Computed values

1. a free-standing (112) film of 8 cation layers cut from tetragonal (P42/nmc) ZrO2, indexed on a 3.6 × 3.6 × 5.2 Å cell, with 1 HF taken up on each face per 37 Å² cell: r2SCAN on r2SCAN+rVV10 geometries (remark: not checked against measurements; it may have no barrier to the lower form; sensitive to the arrangement of H; only metastable) magnitude of the difference between its faces' vacuum levels 0.00 eV
2. bare RuAl(110) surface, surface Al atom (bonded to 6 Ru and 3 Al, and to C and W of the adsorbate; 0.1 Å below the adsorbate-free surface's top heavy atom) beside intact adsorbed W(CO)6, θ = 1.00 nm⁻²: r2SCAN ΔSCF on r2SCAN+rVV10 geometries (remark: its lab check passed, but had no case like this; at best metastable, as a reacted form is lower) core-level Al 2p3/2 binding-energy shift (relative to the substrate's own line) 0.59 eV, initial-state part of the Al 2p3/2 shift (relative to the substrate's own line) 0.67 eV, final-state (screening) part of the Al 2p3/2 shift (relative to the substrate's own line) -0.08 eV
3. Si(111) capped by a monolayer of H, one on each topmost Si, etch step (*Si)3SiH + H2O(g) + NH3(g) → (*Si)3Si(OH) + H2(g) + NH3(g) (H2O replacing H, with NH3 as the proton's relay), 1.15 nm² surface cell: r2SCAN+rVV10 (remark: this method missed its lab check on barriers; a higher saddle may lie on the way; the saddle covers only part of the step) activation barrier (from the adsorbed state) 0.72 eV, transition-state energy (relative to the separated reactants) 0.18 eV, reverse barrier (from the adsorbed products) 0.99 eV
4. hydroxylated MgO(111) (13.1 bridging OH/nm²) after OH → Cl exchange at 1.1 sites per nm², 0.92 nm² surface cell: r2SCAN+rVV10 mean Bader charge (added Cl bonded to 3 Mg) -0.88 e, mean Cl-Mg bond length (added Cl bonded to 3 Mg) 2.621 Å
5. adsorbed Al$_{2}$Cl$_{6}$ on bare Cu(111), coverage 1.14 × 10¹⁴ cm⁻², molecular state: r2SCAN+rVV10 (remark: partly dissociated, with a bond stretched by over 18%; at best metastable, as a reacted form is lower in r2SCAN+rVV10) shortest bond from adsorbate Al to surface Cu 2.50 Å, shortest bond from adsorbate Cl to surface Cu 2.53 Å, largest change in Al-Cl bond length on adsorption 3.245 Å
6. low-density a-InGaZnO$_{4}$ model with ρ = 5.53 g·cm⁻³, O atom (bonded to 1 In, 1 Ga and 2 Zn; 2.46 Å from the defect) at interstitial H (charge -1; as H on metal; nearest metals Zn at 1.7 Å, In at 1.9 Å, Zn at 2.9 Å, In at 2.9 Å and In at 3.4 Å): HSE06 on r2SCAN geometries (remark: such values missed their lab check; a learned potential made the glass; usually not the lowest form at this charge) quadrupole coupling C_Q of ¹⁷O 2.61 MHz
7. alpha-quartz O$_{2}$Si (P3$_{2}$21, No. 154), copper interstitial (Cu$_\text{i}$), overall spin moment 1 μB when the defect charge is 0, 0 μB when it is -1, metastable arrangement when it is 0: DD-r2SCAN (remark: one charge is never the lowest (negative U); such values missed their lab check) emission width at 0 K (electron capture at charge 0) 0.61 eV, emission width at 0 K (hole capture at charge -1) 0.56 eV
8. TS of the silylation TiBr$_{4}$(g) + SiH$_{4}$(g) → Ti(SiH$_{3}$)Br$_{3}$(g) + HBr(g), on the singlet potential energy surface: ωB97X-D3(BJ) magnitude of the imaginary frequency 382 cm-1, Ti-H distance (additional bond between the two reactants) 2.16 Å, Ti-H Mayer bond order (additional bond between the two reactants) 0.12, total Hirshfeld charge on the first reactant's atoms -0.05 e
9. H at the Σ13 (510)[001] symmetric tilt grain boundary in bcc Mo, one impurity atom per 0.76 nm²: RPBE (remark: the same calculation in r2SCAN missed its lab check) segregation energy from an interstitial site in bulk Mo (negative if bound) (most stable site) -0.94 eV
10. Ta (Im-3m), free-standing 0.5 nm thick (100) film, 3 atomic layers, 300 K, current along [001]: DFT (r2SCAN) (remark: not checked against measurements) ballistic conductance per width (Fermi level shifted by -0.2 eV) 8.26 G₀/nm, ballistic conductance per width (Fermi level shifted by -0.1 eV) 7.84 G₀/nm, ballistic conductance per width (Fermi level shifted by +0.1 eV) 5.99 G₀/nm, ballistic conductance per width (Fermi level shifted by +0.2 eV) 4.37 G₀/nm
11. regular network Hf-O bond near the interface of a-In$_{2}$O$_{3}$ with an a-HfO$_{2}$ overlayer, 1.5 Å into the amorphous HfO2 from interface 2, total charge 0, reaction: among the atoms of Hf-O + H2, a step that breaks In-O, In-O, In-O, In-O, In-O, O-Hf and H-H and forms In-O, In-O, In-O, In-O, In-O, In-O, In-O, O-H and O-H: hybrid DFT (HSE06) (remark: one path at one site in one model; a more direct path may be much lower; an end point may not be fully relaxed; may include a change elsewhere in the stack; more than one step, with one saddle converged; not checked against measurements) energy of the transition state relative to the neutral site alone and H2 in the gas 1.77 eV
12. TiO$_{2}$ (rutile), (101) film strained 50% of the way to the lattice of RuO2, space group P21/c, the ideal rutile cell's axes: r2SCAN+rVV10 (remark: not checked against measurements) lattice constant a 4.596 Å, lattice constant b 4.525 Å, lattice constant c 2.956 Å, volume per formula unit 30.74 Å³, largest deviation of a cell angle from 90° 0.5 degrees
13. isolated system of one neutral magnesium atom and one neutral thallium atom, in the lowest electronic state located: scalar-relativistic r2SCAN energy of the next electron configuration found above the lowest (1.4 Å apart) 0.79 eV, energy of the next electron configuration found above the lowest (1.5 Å apart) 0.62 eV, energy of the next electron configuration found above the lowest (1.6 Å apart) 0.46 eV, energy of the next electron configuration found above the lowest (1.8 Å apart) 0.11 eV, energy of the next electron configuration found above the lowest (2 Å apart) 0.24 eV, energy of the next electron configuration found above the lowest (2.2 Å apart) 0.59 eV
14. dissociative attachment of a free electron to Hf(SiCl$_{3}$)Cl$_{3}$ (gas phase, products Hf(SiCl$_{3}$)Cl$_{2}$⁻ and Cl): ωB97M-V//ωB97X-D3(BJ) (remark: not checked against measurements) thermochemical threshold energy at 0 K 3.36 eV
15. gaseous TaHF3⁻, singlet, anion of: trifluorohydridotantalum: ωB97X-D3(BJ) Ta-H distance 1.844 Å, shortest Ta-F distance (center to ligand) 1.914 Å, longest Ta-F distance (center to ligand) 1.935 Å, smallest F-Ta-F angle 94 degrees, largest F-Ta-F angle 169 degrees, smallest F-Ta-H angle 88 degrees
16. the reaction Ru(PF2)2(PF3)2* → Ru(PF2)2(PF3)* + PF3* on Ru(0001): harmonic transition-state theory on RPBE//rev-vdW-DF2 (remark: a ligand is bound by another atom than usual) log10 of the backward rate constant in s⁻¹ (300 °C, per site at unit coverages) 2.2